Simulation summary

| compound | symmetry | case | functional | remark | result |
|---|---|---|---|---|---|
| the reaction RuOF* → RuO* + F* on Ru(0001) precovered with 7.9 O per nm² | - | 1.02 nm² cell | harmonic transition-state theory on rev-vdW-DF2 | this method missed its lab check on clean surfaces' barriers; the barrier may be too high, as the path starts above the reactants' lowest state | log10 of the forward rate constant in s⁻¹ (200 °C) -0.3; log10 of the forward rate constant in s⁻¹ (300 °C) 2.1; log10 of the forward rate constant in s⁻¹ (400 °C) 3.7; log10 of the backward rate constant in s⁻¹ (300 °C, per site at unit coverages) 10.1 |
| NH2- and H-covered AlN(10-10), each outermost Al bearing one NH2 and each outermost N one H | - | reaction N-H* + HfCl4 → N-HfCl3* + HCl (first ligand exchange), slab model with a 0.93 nm² lateral cell | RPBE//r²SCAN+rVV10 | not checked against measurements | adsorption energy before reaction (negative if bound) -0.46 eV; reaction energy (from the separated reactants to the separated products, at the best site found) 0.50 eV |
| atomic oxygen adsorbed on the Mo(110) surface at a cyclopentadienyl precoverage of 1.7 nm⁻² | - | slab area 1.75 × 10⁻¹⁴ cm² per cell | rev-vdW-DF2 | this method missed its lab check on clean surfaces; the clean surface's cell may differ in width | change in adsorption energy from the clean surface (positive if weaker) -0.01 eV |
| NH3 on hydroxylated m-ZrO2(-111) (2.3 terminal OH, 2.3 bridging OH, 2.3 H2O per nm²) | - | molecular adsorption, coverage 0.75 nm⁻² | RPBE-D3//r²SCAN+rVV10 | not checked against measurements | adsorption energy (negative if bound) -1.00 eV |
| α-quartz SiO2 | P3_221 | complex of P replacing Si and P replacing Si, charge +1, spin 1/2, about C1 symmetry, nucleus: O with 1 P at 1.56 Å and 1 Si at 1.65 Å, 1.56 Å from the atom with the most spin | HSE | this charge is never the stable one | net p spin on the atom (in its PAW sphere) 0.031 electrons |
| 4H-SiC | - | Sn hopping between interstitial positions, path: the lowest for long-range travel within one plane, charge 0 | GGA-PBEsol | depends on the cell's size; not checked against measurements | lowest principal value of the saddle's elastic dipole less the ground state's orientation average (positive if it expands the crystal) -19.0 eV; middle principal value of the saddle's elastic dipole less the ground state's orientation average (positive if it expands the crystal) -12.0 eV; highest principal value of the saddle's elastic dipole less the ground state's orientation average (positive if it expands the crystal) 31.7 eV |
| zincblende SiGe | - | complex of an interstitial F atom and an interstitial O atom, ordered alloy, lowest-energy configuration for each charge state | DD-r²SCAN | not checked against measurements | relaxation volume (charge -1, Fermi level at the valence band top) 15.5 Å³; relaxation volume (charge -1, Fermi level at the conduction band bottom) 18.1 Å³; slope of the formation energy with tensile biaxial strain in the (001) plane (charge -1, Fermi level at the valence band top, minimum over orientations) -117 meV/%; slope of the formation energy with tensile biaxial strain in the (001) plane (charge -1, Fermi level at the valence band top, maximum over orientations) -105 meV/%; slope of the formation energy with tensile strain under uniaxial stress along [110] (charge -1, Fermi level at the valence band top, minimum over orientations) -105 meV/%; slope of the formation energy with tensile strain under uniaxial stress along [110] (charge -1, Fermi level at the valence band top, maximum over orientations) 4 meV/% |
| isolated neutral Ga–Hg atom pair | - | pair energy minus the sum of the isolated-atom energies, lowest state found | scalar-relativistic PBE0 | not checked against measurements | interaction energy (2.4 Å apart) 0.013 eV; interaction energy (2.6 Å apart) -0.216 eV |